formula, theory, remark, zero-frequency dielectric constant
"amorphous SiO2–TiO2–Nb2O5 (45.9 mol% SiO2, 36.5 mol% TiO2, 17.6 mol% Nb2O5)", r²SCAN, a learned potential made the glass, 11.1
"amorphous ZrO2–La2O3–HfO2 (69.1 mol% ZrO2, 21.2 mol% La2O3, 9.7 mol% HfO2)", r²SCAN, a learned potential made the glass, 23.0
"amorphous ZrO2–BaO (89 mol% ZrO2, 11 mol% BaO)", r²SCAN, a learned potential made the glass, 21.1
"amorphous HfO2–SrO–TiO2–Al2O3 (74.6 mol% HfO2, 13.5 mol% SrO, 8.3 mol% TiO2, 3.6 mol% Al2O3)", r²SCAN, a learned potential made the glass, 18.0
amorphous Si0.64Y0.31Ca0.05O0.58N0.81, r²SCAN, a learned potential made the glass, 12.7
amorphous Ge15As7Te14Se64 (at.%), r²SCAN, a learned potential made the glass, 10.8
"amorphous Al2O3–Y2O3–ZrO2 (27.7 mol% Al2O3, 26.2 mol% Y2O3, 46.2 mol% ZrO2)", r²SCAN, a learned potential made the glass, 16.2
"amorphous HfO2–La2O3–TiO2 (64.3 mol% HfO2, 19 mol% La2O3, 16.7 mol% TiO2)", r²SCAN, a learned potential made the glass, 19.8